GdRbS2 [R-3m] by r2SCAN+rVV10 → field gradient Vzz (Rb) -6.46 ×10²¹ V/m², field gradient's asymmetry (Rb) 0.00, quadrupole coupling size (Rb) 20.8 MHz, highest NQR line (Rb) 10.4 MHz, field gradient Vzz (Gd) 5.09 ×10²¹ V/m², field gradient's asymmetry (Gd) 0.01